Computed values

With spline MEAM (force field), we obtain for open-framework silicon (Si24) (Cmcm) (biaxially strained by +3% in the (100) plane) an energy difference ΔE with respect to the unstrained lattice of 22.42 meV per atom and a half-trace of the in-plane stress tensor (compression negative) of 4.092 GPa.